Computed values

baddeleyite (ZrO2), Va_{O}-Va_{Zr} complex, charge -2, on the O site with 3 Zr at 2.05 to 2.16 Å, atom: Zr with 6 O at 1.93 to 2.27 Å, 2.3 Å from the defect; HSE06 ΔSCF on r2SCAN geometries (remark: such values missed their lab check, which had only other elements); core-level Zr 3d binding-energy shift (relative to the perfect crystal) -0.45 eV